compound & symmetry & case & functional & remark & result \\
\hline
O vacancy binding two H atoms in amorphous In-Ga-Zn-O (In:Ga:Zn = 3:1:1) & - & - & HSE06 (relaxed in HSE06) & a learned potential made the glass; not checked against measurements; a larger cell would probably lower r2SCAN's barrier at most sites & SD across sites of the minimum activation barrier for one-step recombination of two metal-bound H into H2 (charge state 0) 0.21 eV \\
titanium–mercury neutral-atom pair in isolation & - & lowest electronic state found, the interaction energy over the bare nuclei's repulsion & scalar-relativistic r²SCAN & not checked against measurements & ratio of the interatomic potential to the unscreened nuclear Coulomb repulsion at 0.7 Å 0.0204; ratio of the interatomic potential to the unscreened nuclear Coulomb repulsion at 0.8 Å 0.0138; ratio of the interatomic potential to the unscreened nuclear Coulomb repulsion at 0.9 Å 0.00953 \\
polar Pca2₁ HfO2 containing Mg on 3.12% of cation sites together with compensating O-site vacancies on 1.56% of O sites & - & stress-free, one quasi-random Hf31MgO63 cell, uniform polarization reversal through the tetragonal structure & HSE06 on r²SCAN+rVV10 geometries & - & computed E_gap (at the transition state) 5.88 eV \\
reaction Ti(CH3CH(CH3)O)* → Ti(CH3C(CH3)O)* + H* on Si-terminated C54-TiSi2(111) & - & - & rev-vdW-DF2 & the barrier may be too low, as DFT didn't follow the whole path; the saddle is mainly another motion than the bond's breaking & C-H bond length in the transition state (breaking bond) 2.36 Å; ν_imag of the transition state (magnitude, slab frozen) 135 cm^-1; q_ads(TS), net Bader charge 0.53 e; zero-point energy correction to the forward activation energy -0.21 eV \\
polar orthorhombic (Pca21) ZrO2 with Yb on 18.8% of the cation sites and compensating vacancies on 4.69% of the O sites & - & stress-free, one quasi-random Zr26Yb6O61 cell, uniform polarization reversal through the tetragonal structure & HSE06 on r²SCAN+rVV10 geometries & not checked against measurements; the polar phase is strongly distorted; the reversed state isn't stable & kinetic barrier to reach the tetragonal polymorph 3.1 meV per formula unit \\
gas-phase dissociative ionization e⁻ + iPrNH2 → CH3CH(CH2)NH2⁺ (rearranged) + H + 2 e⁻ & - & parent molecule: isopropylamine & r²SCAN-D4//ωB97X-D3(BJ) & - & thermodynamic energy threshold E_thr at 0 K 8.93 eV \\
substitutional N on the O site in amorphous In-Zn-O (In:Zn = 1:3) & - & at an O site originally bonded to Zn at 1.99 Å, Zn at 2.02 Å, In at 2.13 Å, In at 2.30 Å & DD-PBE0 & a learned potential made the glass; not checked against measurements, and a related check on crystals missed; a single hole may be bound too weakly; one site in one model & donor ionization energy (+/0) 1.45 eV; (0/-) CTL below the CBM 1.48 eV; (+/0) CTL above the VBM 1.40 eV; acceptor ionization energy (0/-) 1.37 eV \\
Al(CH3)I2 on Mo(111) & - & - & r²SCAN+rVV10//rev-vdW-DF2 & the same calculation in rev-vdW-DF2 missed its lab check on binding energies & free energy of adsorption with harmonic vibrational contributions at 200 °C and 10 Pa -3.09 eV; free energy of adsorption with harmonic vibrational contributions at 300 °C and 10 Pa -2.80 eV; free energy of adsorption with harmonic vibrational contributions at 400 °C and 10 Pa -2.52 eV \\
m-hafnium oxide & - & Co dopant on a Hf site, charge -1, spin 2, about C1 symmetry, nucleus: O with 1 Co at 2.02 Å and 2 Hf at 2.02 to 2.03 Å, 2.02 Å from the atom with the most spin & HSE06 & - & l = 1 component of the spin population in the atom's PAW sphere 0.127 electrons \\
In-Ga-Zn oxide (amorphous, 5:1:6 metal atomic ratio) & - & O atom (neighbours Ga at 1.98 Å (which has 4 O), Zn at 2.05 Å (4 O), In at 2.16 Å (5 O), In at 2.18 Å (5 O); 2.38 Å from the defect) at an O vacancy holding one H (charge +1; as H on metal; the missing O was bonded to 1 In, 1 Ga and 2 Zn; nearest metals Ga at 1.8 Å, Zn at 2.0 Å, In at 2.1 Å, Zn at 2.7 Å and Zn at 3.0 Å) & r²SCAN ΔSCF & not checked against measurements; a learned potential made the glass; without the cell's charged background, about 0.2 eV higher per unit of positive charge & EB(O 1s) − ⟨EB(O 1s, defect-free film)⟩ 0.78 eV \\
surface reaction SiH4* + Cl* → SiH3* + HCl* on the Si-terminated (112) surface of tetragonal MoSi2 & - & - & RPBE//rev-vdW-DF2 & not checked against measurements & reaction energy E_rxn, non-interacting separate adsorbates 0.65 eV \\
intermetallic CaZn2 & P63/mmc & r2SCAN structure & r²SCAN & - & product of bulk resistivity and electron mean free path for current along a, with constant mean free path 15.3 ×10⁻¹⁶ Ω m²; ρ₀λ product along c (constant mean free path approximation) 14.1 ×10⁻¹⁶ Ω m²; resistivity × mean free path (constant MFP, based on direction-averaged conductivity) 14.9 ×10⁻¹⁶ Ω m² \\
otherwise clean GaN(10-10) & - & reaction C2H5* → H* + C2H4(g) (β-hydride elimination; the group's β H atom goes to a surface Ga atom that is two bonds from its site) at two bonded surface atoms (Ga-C2H5 and N-H), 1.32 nm² cell & transition-state theory on ωB97M-V//r²SCAN+rVV10 & not checked against measurements; the products lie above the transition state & lg(k/s⁻¹) at 700 °C 5.1; lg(k/s⁻¹) at 900 °C 6.5; lg(k/s⁻¹) at 1100 °C 7.5 \\
boron-doped ZrO2, monoclinic P21/c polymorph, 6.25% cation-site substitution, 1.56% of O sites vacant as compensation & - & stress-free, one quasi-random Zr30B2O63 cell & LDA & not checked against measurements & shortest pseudocubic lattice parameter 5.094 Å; intermediate edge length of the pseudocubic cell 5.135 Å; longest pseudocubic axis 5.281 Å \\
anatase titanium dioxide & I41/amd & Fe dopant on a Ti site, charge +1, spin 3/2, about D2d symmetry, nucleus: Ti with 6 O at 1.91 to 2.01 Å, 3.8 Å from the atom with the most spin, mean of 4 alike & HSE06 & a lower, rearranged state exists & net unpaired spin inside the atomic Voronoi polyhedron 0.003 electrons; integrated d spin density inside the atomic PAW sphere 0.003 electrons \\
sodium–barium neutral-atom pair in isolation & - & lowest electronic state found, the interaction energy over the bare nuclei's repulsion & scalar-relativistic r²SCAN & not checked against measurements & ratio of the interatomic potential to the unscreened nuclear Coulomb repulsion at 1.1 Å 0.00928; ratio of the interatomic potential to the unscreened nuclear Coulomb repulsion at 1.2 Å 0.00723; ratio of the interatomic potential to the unscreened nuclear Coulomb repulsion at 1.3 Å 0.00571; ratio of the interatomic potential to the unscreened nuclear Coulomb repulsion at 1.4 Å 0.00452; ratio of the interatomic potential to the unscreened nuclear Coulomb repulsion at 1.5 Å 0.00356; ratio of the interatomic potential to the unscreened nuclear Coulomb repulsion at 1.6 Å 0.00277 \\
monoclinic zirconia & - & vacancy–Ge defect pair (V_O–Ge_Zr), in its lowest form at each charge & r²SCAN & not checked against measurements & acceptor ionization energy (0/-) 3.35 eV; linear pressure coefficient of ε(0/-1) − E_VBM 12 meV/GPa; pressure coefficient of the depth of the (0/-1) charge transition level below the conduction band edge -11 meV/GPa \\
gaseous Mo(OSiH3)(OH)F4 & - & - & ωB97X-D3(BJ) & - & net dipole moment 2.24 D \\
the gas-phase reaction Ir(iPr-amd)(chd) → Ir(chd) + iPr-amd & - & chd: 1,3-cyclohexadiene, iPr-amd: N,N'-diisopropylacetamidinato & ωB97M(2)//PBE0-D3(BJ) & not checked against measurements & bond dissociation enthalpy at 298 K 517.4 kJ/mol \\
a free-standing (110) film of 16 cation layers cut from zinc blende (F-43m) AlN & - & indexed on a 4.4 × 4.4 × 4.4 Å cell, bare & r²SCAN+rVV10 & this method missed its lab check & cation layer 7–8 spacing change vs. bulk (layer 1 at surface, avg. of both sides) 0.0 %; cation layer 8–9 spacing change vs. bulk (layer 1 at surface, avg. of both sides) 0.0 % \\
surface reaction Ti(N(CH3)2)2Cl2(ads) + Al(CH3)2Cl(ads) → Ti(N(CH3)2)2Cl(ads) + Al(CH3)2Cl2(ads) on aluminum-terminated γ-TiAl(110) & - & - & r²SCAN+rVV10//rev-vdW-DF2 & this method puts whole depositions too far uphill; the slab's lower magnetic state isn't used & reaction energy E_rxn, non-interacting separate adsorbates 0.40 eV \\
hydrogen-covered silicon (110) surface & - & reaction BCl3(g) + H* → BCl2* + HCl(g) (exchange with a surface group; the two bonds swap partners) at a surface Si atom, 1.25 nm² cell & r²SCAN+rVV10 & - & transition-state interatomic distance of the B–Si bond made in the reaction 2.21 Å; transition-state interatomic distance of the Cl–H bond made in the reaction 1.56 Å; d(Si–H) at the TS (bond cleaved) 2.00 Å; d(B–Cl) at the TS (bond cleaved) 2.33 Å; νi(TS), lower bound 741 cm^-1 \\
adsorbed Cu atom (Cu_ad) on free-standing monolayer 1T-HfS2 & - & - & rev-vdW-DF2 & a shallow level, mostly set by the cell's size; depends on the cell's size; such values missed their lab check & (+/0) CTL above the VBM 0.98 eV; donor ionization energy (+/0) 0.25 eV; ε(+1/0) − E_vac -5.54 eV \\
gas-phase dissociation GaH3(NCMe) → GaH2(NCMe) + H & - & NCMe: acetonitrile & ωB97M-V//ωB97X-D3(BJ) & not checked against measurements & bond strength (BDE, 0 K) 3.50 eV \\